We ran r2SCAN+rVV10 on the reaction Hf(NMe2)4 → C8H23HfN4* + H* (by C-H scission; Hf(NMe2)4 = tetrakis(dimethylamido)hafnium) at a full inhibitor layer of 1,2,4-triazole (bound by triazole → C2H2N3* + ½ H2; 5.4 per nm²) on clean Cu(111) (1.48 nm² cell) (remark: the inhibitors move aside, over an unknown barrier) and found that its atoms-in-molecules (AIM) charge of the reacting Cu atom at the transition state is 0.06 e, its atoms-in-molecules (AIM) charge of the reacting C atom at the transition state is 0.59 e and its atoms-in-molecules (AIM) charge of the reacting H atom at the transition state is -0.18 e. When the reaction [C6H6N]* + Hf(NMe2)4 → NMe2* + [C6H6N]Hf(NMe2)3 (Hf(NMe2)4 = tetrakis(dimethylamido)hafnium) at a full inhibitor layer of aniline (bound by aniline + OH* → C6H6N* + H2O; 4.2 per nm²), less one molecule per cell, on Cu2O(100) slab with 5.6 bridge-bonded OH per nm² (native Cu oxide model) (1.43 nm² cell) is calculated with r2SCAN+rVV10 (remark: an unconfirmed saddle), the atoms-in-molecules (AIM) charge of the reacting Cu atom at the transition state is 0.43 e and the atoms-in-molecules (AIM) charge of the reacting Hf atom at the transition state is 2.39 e.